First-principles data

Formula & Case & Theory & Remark & Final-state (FS) bond length of the new Ti–N bond [Å] \\
\hline
amorphous Si$_{3}$N$_{4}$ film surface with NH$_{2}$ and NH site densities of 4.3 and 4.3 nm⁻², respectively & reaction N-H* + TiBr4 → N-TiBr3* + HBr, 1.16 nm² of surface per supercell & r²SCAN+rVV10 & its edge-sharing tetrahedra may be unusually reactive; one patch of a glass that a learned potential made; the slab has a lower form & 1.79 \\